compound & symmetry & method & average DOS within approximately ±0.4 eV of the Fermi level [states/eV per atom] & highest Γ-point phonon frequency of the simulation cell [cm^-1] & alloy formation enthalpy from the Cmcm parent compounds YSn and YGe [meV atom⁻¹] \\
\hline
SnY₄Ge₃ & #8 & DFT-r2SCAN & 0.479 & 211.6 & 28.68 \\